DFT results

rev-vdW-DF2 run on bare (111)-oriented aluminum surface, ordered monolayer of the thiol C6H6S (R-SH → RS* + ½ H2, R = phenyl) (remark: not checked against measurements; a thicker slab binds a little more weakly; a small difference, which magnifies errors) finished: differential reaction energy per molecule from 3.63 to 4.15 molecules/nm² (negative = favorable) = -1.1 eV, differential reaction energy per molecule from 4.15 to 4.84 molecules/nm² (negative = favorable) = -0.7 eV